{"formula": "Mg3Au2In3Ga", "sg": "I4mm", "xc": "GGA-PBE", "ρ [g/cc]": 7.53, "signed distance to the hull of all other phases (positive above) [meV atom⁻¹]": 28, "crystal binding energy relative to isolated atoms [eV/atom]": 2.53, "total density of states (TDOS) at E_F [per eV per atom]": 0.35}
{"formula": "PbCuF3", "sg": "P63", "xc": "r2SCAN+rVV10", "calculated E_gap [eV]": 1.38}
{"formula": "Pt3K2O8", "sg": "C2/m", "xc": "r2SCAN+rVV10", "remark": "the magnetic order is undecided", "maximum on-site magnetic moment [Bohr magnetons]": 0.22, "μ_0M [T]": 0.00, "absolute value of the spin polarization at E_F [%]": 0.0, "min(E_non-FM) − E_FM [meV per magnetic atom]": 0.0}
{"formula": "NbNaOBr4", "sg": "P1", "xc": "r2SCAN+rVV10", "total magnetic moment per atom [μ_B/atom]": 0.00}
{"formula": "half-Heusler BeLiAs", "xc": "r2SCAN+rVV10", "shear modulus [GPa]": 54, "Young's modulus [GPa]": 130}
{"formula": "AlNi4Sc", "sg": "F-43m", "xc": "r²SCAN", "ρ [g/cc]": 6.76, "signed distance to the hull of all other phases (positive above) [meV atom⁻¹]": 32, "crystal binding energy relative to isolated atoms [eV/atom]": 4.84, "total density of states (TDOS) at E_F [per eV per atom]": 0.75}
{"formula": "PdIr5Hf2", "sg": "P4/mmm", "xc": "r²SCAN", "ρ [g/cc]": 19.24, "signed distance to the hull of all other phases (positive above) [meV atom⁻¹]": 35, "crystal binding energy relative to isolated atoms [eV/atom]": 7.37, "total density of states (TDOS) at E_F [per eV per atom]": 0.59}
{"formula": "AcBi2O4Br", "sg": "P4/mmm", "xc": "r2SCAN+rVV10", "formation energy from the elements [eV/atom]": -2.14}
{"formula": "Nd2O3", "sg": "Cmc21", "xc": "r²SCAN", "remark": "4f moments left out", "total magnetic moment per atom [μ_B/atom]": 0.00}
{"formula": "FeVO3", "sg": "R3c", "xc": "r²SCAN", "atomic volume [Å³ per atom]": 9.9}
{"formula": "EuHfO3", "sg": "Imma", "xc": "r2SCAN+rVV10", "atomic volume [Å³ per atom]": 13.4}
{"formula": "MnWB", "sg": "P-62m", "xc": "r²SCAN", "shear modulus [GPa]": 202, "Young's modulus [GPa]": 491}